* an O vacancy near the interface of nitrided SiO2 on 4H-SiC(11-20), 2.6 Å into the amorphous SiO2 from interface 1, at a site bonded to 2 Si: HISS (remark: one site in one model; one charge is only metastable; a charge may be bound only by the small cell; the same calculation in HSE06 missed its lab check) transition level above valence band of 4H-SiC (+1/0) -1.14 eV